Computed values

PBEsol0 predicts that ordered Ge0.25Si0.75 (space group P3m1) has a computed smallest valence-to-conduction band gap at the same k-point of 1.968 eV.
HSE03 gives Sn3SrO4 (space group Cm) a computed smallest valence-to-conduction band gap at the same k-point of 1.222 eV.
HSEsol gives CdZn4SSe4 (space group Imm2) a computed smallest valence-to-conduction band gap at the same k-point of 2.165 eV.
HSE06@PBE predicts that ordered GaSe0.5S0.5 (space group R3m) (at 6 GPa) has a computed smallest valence-to-conduction band gap at the same k-point of 2.077 eV.